B2 cobalt aluminide, (001) in-plane biaxial strain of -1.5%, no out-of-plane cell relaxation; PBEsol; (ρλ)_ab 17.73 10⁻¹⁶ Ω m²; c-axis resistivity–mean free path product 14.59 10⁻¹⁶ Ω m²; energy relative to the unstrained structure 7.394 meV atom⁻¹; average in-plane normal stress (+ tensile, − compressive) -7.266 GPa
TiTaGe2 in P4/mmm; LDA; (ρλ)_ab 13.02 10⁻¹⁶ Ω m²; c-axis resistivity–mean free path product 11.75 10⁻¹⁶ Ω m²
AlCuAg in No. 156; LDA; (ρλ)_ab 8.756 10⁻¹⁶ Ω m²; c-axis resistivity–mean free path product 9.016 10⁻¹⁶ Ω m²
hexagonal molybdenum phosphide; PBE; (ρλ)_ab 12.74 10⁻¹⁶ Ω m²; c-axis resistivity–mean free path product 9.040 10⁻¹⁶ Ω m²
L10 titanium aluminide; vdW-DF-cx; (ρλ)_ab 8.083 10⁻¹⁶ Ω m²; c-axis resistivity–mean free path product 10.30 10⁻¹⁶ Ω m²
rock-salt titanium nitride in No. 225, +2.4% strain along the [111] axis, no transverse cell relaxation; PBEsol; (ρλ)_ab 5.926 10⁻¹⁶ Ω m²; c-axis resistivity–mean free path product 6.339 10⁻¹⁶ Ω m²; energy relative to the unstrained structure 8.427 meV atom⁻¹; longitudinal stress in uniaxial tension (+) or compression (−) 11.95 GPa
MoAlN2 in P3m1; r2SCAN; (ρλ)_ab 12.05 10⁻¹⁶ Ω m²; c-axis resistivity–mean free path product 8.974 10⁻¹⁶ Ω m²
osmium in No. 194, pressure: 3 GPa; PBE; (ρλ)_ab 6.446 10⁻¹⁶ Ω m²; c-axis resistivity–mean free path product 4.360 10⁻¹⁶ Ω m²
hcp rhenium in No. 194, +2.4% biaxial strain parallel to (0001); PBEsol; (ρλ)_ab 6.753 10⁻¹⁶ Ω m²; c-axis resistivity–mean free path product 4.777 10⁻¹⁶ Ω m²; energy relative to the unstrained structure 36.52 meV atom⁻¹; average in-plane normal stress (+ tensile, − compressive) 15.93 GPa
AlB2-type yttrium diboride; r2SCAN; (ρλ)_ab 11.20 10⁻¹⁶ Ω m²; c-axis resistivity–mean free path product 14.95 10⁻¹⁶ Ω m²
AlTa in No. 123; LDA; (ρλ)_ab 15.92 10⁻¹⁶ Ω m²; c-axis resistivity–mean free path product 9.268 10⁻¹⁶ Ω m²
ZrHf₂CN₂ in No. 156; PBEsol; (ρλ)_ab 8.665 10⁻¹⁶ Ω m²; c-axis resistivity–mean free path product 10.43 10⁻¹⁶ Ω m²; Poisson's ratio (Voigt–Reuss–Hill average) 0.219; polycrystalline P-wave velocity 6.653 km s⁻¹; transverse sound velocity v_t of the polycrystalline aggregate 3.989 km s⁻¹; θ_D from elastic constants 576.1 K
silver oxide in No. 164, with the lattice vectors of Ti₂O; r2SCAN; (ρλ)_ab 9.559 10⁻¹⁶ Ω m²; c-axis resistivity–mean free path product 9.113 10⁻¹⁶ Ω m²
L12 Pt₃Y in No. 221, -1% biaxial strain parallel to (001); r2SCAN; (ρλ)_ab 10.80 10⁻¹⁶ Ω m²; c-axis resistivity–mean free path product 10.88 10⁻¹⁶ Ω m²; energy relative to the unstrained structure 2.924 meV atom⁻¹; average in-plane normal stress (+ tensile, − compressive) -2.768 GPa
Ti₂HfCN₂ in No. 164; PBEsol; (ρλ)_ab 8.218 10⁻¹⁶ Ω m²; c-axis resistivity–mean free path product 12.20 10⁻¹⁶ Ω m²; Poisson's ratio (Voigt–Reuss–Hill average) 0.215; polycrystalline P-wave velocity 7.804 km s⁻¹; transverse sound velocity v_t of the polycrystalline aggregate 4.704 km s⁻¹; θ_D from elastic constants 712.1 K
rubidium in No. 139; PBEsol; (ρλ)_ab 24.79 10⁻¹⁶ Ω m²; c-axis resistivity–mean free path product 24.78 10⁻¹⁶ Ω m²; total energy with respect to the body-centered cubic phase -0.68 meV atom⁻¹